[PBEsol] ZrNi4Sn (100) surface [F-43m, cubic], no spin: work function φ = 3.93 eV
[r2SCAN] HfNb2C3 (131) surface [C2/m, monoclinic]: work function φ = 3.41 eV
[r2SCAN] Er5Pt3 (10-12) surface [P63/mcm, hexagonal]: work function φ = 3.26 eV
[r2SCAN+rVV10] BaAu2Bi2 (110) surface [P21/m, monoclinic]: work function φ = 3.54 eV
[PBEsol] Ga2AsSe (211) surface [P4/mmm, tetragonal]: work function φ = 4.72 eV
[PBEsol] NiAs-type ScTe [P63/mmc], (10-11) surface: work function φ = 2.74 eV
[r2SCAN] Sc3Mn2Ga6 [Pnma], (001) surface: work function φ = 4.23 eV
[r2SCAN] MoCr2C [Cmcm], (131) surface, no spin: work function φ = 4.39 eV
[r2SCAN] Hf2NbGe2 (211) surface [P4/mbm, tetragonal]: work function φ = 4.08 eV
[r2SCAN] BaCaSn2 [Pmmn], (001) surface: work function φ = 1.60 eV
[r2SCAN] ErNiSn (201) surface [Pnma, orthorhombic], no spin: work function φ = 3.67 eV
[r2SCAN+rVV10] B2 ScAl (211) surface [Pm-3m, cubic]: work function φ = 3.52 eV
[r2SCAN] Sc2Ti4O9 (11-22) surface [P-3c1, trigonal]: work function φ = 3.01 eV
[r2SCAN] L12 CrPt3 [Pm-3m], (111) surface: work function φ = 5.23 eV
[r2SCAN] Hf3CN2 [Immm], (103) surface: work function φ = 2.39 eV
[r2SCAN] SrCu4Sn2 (110) surface [I4/mcm, tetragonal]: work function φ = 2.58 eV